DFT results

InGaAl₂O₆ (R3), -1.5% [112̄0] uniaxial strain by PBE => ΔE vs. the undeformed cell 2.143 meV/atom, uniaxial stress (+ tensile, − compressive) -4.352 GPa
PbZrO3 (P4mm) by PBEsol => harmonic mean of the directional hole effective masses 0.578 m0
BaGe (Cmcm) by PET-OMat-S (machine-learned potential) => formation enthalpy -0.6 eV/atom
InGa4Al3N8 (Cm), +1% uniaxial strain along [001] by r²SCAN => effective mass of electrons 0.21 m0